Simulation summary

clean Si(100)-p(2×2) asymmetric-dimer surface after addition of 13.5 F/nm², one impact of a neutral 50 eV Ar atom, normal incidence, aimed 0.1 Å from the highest Si atom, on a line passing 1.30 Å from F 0.8 Å above the top and 1.50 Å from F 0.6 Å above the top, slab at 0 K, at the moment of greatest force on the projectile / RPBE on r2SCAN geometries (remark: not checked against measurements; one trajectory, not a mean) / P.E. w.r.t. the resting slab and a non-interacting projectile 26.06 eV
α-quartz SiO₂(0001) with a geminal silanol coverage of 9.7 nm⁻² after HCl addition at 2.8 nm⁻², one impact of a neutral 25 eV Ar atom, normal incidence, aimed 0.1 Å from the highest Si atom, on a line passing 1.83 Å from H 1.2 Å above the top and 1.46 Å from H 0.7 Å above the top, slab at 0 K, at the moment of greatest force on the projectile / PBEsol on r2SCAN geometries (remark: not checked against measurements; one trajectory, not a mean) / P.E. w.r.t. the resting slab and a non-interacting projectile 8.63 eV